DFT results

Within r²SCAN, AlGa₃Zn₃ in P6₃/m is found to have an interband ε2 (0.5 eV) of 372, an interband ε2 (0.75 eV) of 158, an interband ε2 (1 eV) of 77, an interband ε2 (1.25 eV) of 41, an interband ε2 (1.5 eV) of 24 and an interband ε2 (2 eV) of 10. GeNSc₃ in Cmcm was studied in r²SCAN, where its interband ε2 (3 eV) equals 11 and its interband ε2 (5 eV) equals 9.6. AlCo₂Hf₂ in Immm was studied in r²SCAN, where its interband ε2 (3 eV) equals 15 and its interband ε2 (5 eV) equals 8.7. CaRh₅Y₄ in P4/mmm was studied in r²SCAN, where its interband ε2 (0.5 eV) equals 61, its interband ε2 (0.75 eV) equals 38, its interband ε2 (1 eV) equals 31, its interband ε2 (1.25 eV) equals 19, its interband ε2 (1.5 eV) equals 14 and its interband ε2 (2 eV) equals 8.4. InSn2GeTe4 in P2/m was studied in r²SCAN+rVV10, where its interband ε2 (3 eV) equals 16 and its interband ε2 (5 eV) equals 2.7. Co₃SiV₂ in P6₃/mmc was studied in r²SCAN, where its interband ε2 (0.5 eV) equals 70, its interband ε2 (0.75 eV) equals 45, its interband ε2 (1 eV) equals 45, its interband ε2 (1.25 eV) equals 39, its interband ε2 (1.5 eV) equals 34 and its interband ε2 (2 eV) equals 28. antiperovskite NTi₃Tl was studied in r²SCAN, where its interband ε2 (3 eV) equals 16 and its interband ε2 (5 eV) equals 10. Within r²SCAN, RuSc₂Zn₃ in P6₃/mmc is found to have an interband ε2 (0.5 eV) of 77, an interband ε2 (0.75 eV) of 45, an interband ε2 (1 eV) of 31, an interband ε2 (1.25 eV) of 25, an interband ε2 (1.5 eV) of 21 and an interband ε2 (2 eV) of 22. Within r²SCAN+rVV10, RhBi3Te in P21/m is found to have an interband ε2 (3 eV) of 19 and an interband ε2 (5 eV) of 7.7. Within r²SCAN, BaMgPd in P4/nmm is found to have an interband ε2 (0.5 eV) of 55, an interband ε2 (0.75 eV) of 40, an interband ε2 (1 eV) of 37, an interband ε2 (1.25 eV) of 28, an interband ε2 (1.5 eV) of 19 and an interband ε2 (2 eV) of 10. Within r²SCAN, AgBCaNi₃ in P6/mmm is found to have an interband ε2 (0.5 eV) of 40, an interband ε2 (0.75 eV) of 47, an interband ε2 (1 eV) of 38, an interband ε2 (1.25 eV) of 28, an interband ε2 (1.5 eV) of 19 and an interband ε2 (2 eV) of 19. Within r²SCAN+rVV10, AsBiLaY in R3m is found to have an interband ε2 (0.5 eV) of 3.2, an interband ε2 (0.75 eV) of 7.8, an interband ε2 (1 eV) of 13, an interband ε2 (1.25 eV) of 14, an interband ε2 (1.5 eV) of 12 and an interband ε2 (2 eV) of 8.8.